Computed values

formula, space group, method, remark, result
Lu2ZrN3, P-3m1, DFT (r2SCAN), -, "density of states within about 0.2 eV of the Fermi level 0.166 states/eV per atom; Drude plasma energy (mean over directions) 4.773 eV; Drude plasma energy (in the basal plane) 5.354 eV; Drude plasma energy (along c) 3.318 eV; resistivity times mean free path, ρλ (mean over directions) 18.23 10⁻¹⁶ Ω m²; resistivity times mean free path, ρλ (in the basal plane) 14.63 10⁻¹⁶ Ω m²"
rubidium tetrafluoromanganate(II), I4/mmm, hybrid DFT (HSE06), not the ground state, net moment 0.7 μB/atom